Computed values

With MS-B86bl, we obtain for a sheet of Hf2PtSe4Te2 a theoretical widest DOS gap near the Fermi level EF of 0.271 eV and a theoretical energy gap between occupied and unoccupied states of 0.271 eV.
With DFT (r2SCAN), we obtain for a neutral O vacancy defect in CaMoO4 (space group I41/amd) (vs. pure elements, 48 atoms/cell) a defect formation enthalpy ΔHf of 5.3 eV.